Within ωB97M-V//ωB97X-D3(BJ), gaseous RhH(PF3)2 (name: hydridobis(trifluorophosphine)rhodium) is found to have an energy change of the cation on relaxation from the neutral geometry of -0.95 eV and a ΔE_relax (anion, neutral geometry → anion geometry) of -0.52 eV.

Within HSE06-D3(BJ)//r²SCAN+rVV10, the reaction Ru(tmm)(CO)3 → Ru(tmm)(CO)2* + CO (Ru(tmm)(CO)3 = tricarbonyl(trimethylenemethane)ruthenium) at a full inhibitor layer of 3-hexyne (bound by hexyne + H* → C6H11*; 2.5 per nm²), less one molecule per cell, on a-HfO₂ (6.7 OH/nm²) (1.19 nm² periodic slab model) (remark: not checked against measurements; one patch of a glass that a learned potential made) is found to have a TS energy relative to separated reactants of 1.17 eV, an energy barrier with respect to the adsorbed state of 2.08 eV, an inhibitor-induced shift in transition-state energy (inhibited minus uninhibited surface, each at its best site) of 0.46 eV, a reaction energy with the products still adsorbed, referenced to the separated reactants of 1.08 eV and a reaction energy between isolated reactants and isolated products of 1.05 eV.